* cleavage of HCHO* into CH<sub>2</sub>* and O* on the (111) face of rhodium predosed with 2.5 Me-amd per square nanometre, 1.57 nm² cell, Me-amd: N,N'-dimethylacetamidinate: RPBE//rev-vdW-DF2 (remark: any barrier to entering the layer is left out) energy of the activated complex relative to the reactant in the gas phase 0.97 eV
* MoOF<sub>4</sub>(ads) → MoF<sub>4</sub>(ads) + O(ads) on Mo(110) at an O precoverage of 10.7 nm⁻², slab cell with a surface area of 1.12 nm²: rev-vdW-DF2 (remark: this method missed its lab check on clean surfaces' barriers; the layer has a lower arrangement that the search missed; the layer rearranges into a higher form than its reference, and a lower one may exist) energy of the activated complex relative to the reactant in the gas phase -0.78 eV, ΔE<sub>TS</sub> relative to the clean surface (gas-phase reference for both) 2.69 eV
* the reaction CH2CHNCCH2* → CH2CNCCH2* + H* on Co/Si-terminated CoSi2(110): optB88-vdW//rev-vdW-DF2 (remark: the same calculation in rev-vdW-DF2 missed its lab check) energy of the activated complex relative to the reactant in the gas phase -2.03 eV
* decomposition of SiCl<sub>3</sub>OH* to SiCl<sub>2</sub>OH* + Cl* over silicon-terminated Mo<sub>3</sub>Si(110) with preadsorbed oxygen (11.8 atoms/nm²), slab cell with a surface area of 1.35 nm²: r2SCAN+rVV10//rev-vdW-DF2 (remark: the same calculation in rev-vdW-DF2 missed its lab check on clean surfaces' barriers; the layer has a lower arrangement that the search missed; the surface itself rearranges) energy of the activated complex relative to the reactant in the gas phase 0.26 eV
* cleavage of SiH<sub>3</sub>N(CH<sub>3</sub>)<sub>2</sub>* into SiH<sub>2</sub>N(CH<sub>3</sub>)<sub>2</sub>* and H* on CoSi(100) with Co/Si termination and 1.9 preadsorbed Cp per nm², slab cell with a surface area of 1.56 nm²: rev-vdW-DF2 (remark: this method missed its lab check on clean surfaces' barriers) energy of the activated complex relative to the reactant in the gas phase -1.84 eV
* HCOOH* dissociation to CHOH* and O* on Ir(111) with 1.9 preadsorbed methylcyclopentadienyl groups per nm², slab cell with a surface area of 1.61 nm²: r2SCAN+rVV10//rev-vdW-DF2 (remark: the same calculation in rev-vdW-DF2 missed its lab check on clean surfaces' barriers; any barrier to entering the layer is left out) energy of the activated complex relative to the reactant in the gas phase -0.08 eV
* the reaction Al(CH3)2Cl* → Al(CH3)Cl* + CH3* on Al-terminated θ-CuAl2(001) precovered with 8.2 Cl per nm², 1.46 nm² cell: RPBE//rev-vdW-DF2 (remark: the surface itself rearranges; the layer rearranges into a higher form than its reference, and a lower one may exist; only an estimate, as no saddle converged) energy of the activated complex relative to the reactant in the gas phase 3.53 eV
* the reaction Ni(CH2CHCH2)2* → Ni(CH2CHCH2)(CH2CHCH)* + H* on Ni/Si-terminated NiSi(111) precovered with 5.2 I per nm², 1.16 nm² cell: RPBE//rev-vdW-DF2 (remark: the layer rearranges into a higher form than its reference, and a lower one may exist) energy of the activated complex relative to the reactant in the gas phase 2.90 eV, ΔE<sub>TS</sub> relative to the clean surface (gas-phase reference for both) 3.43 eV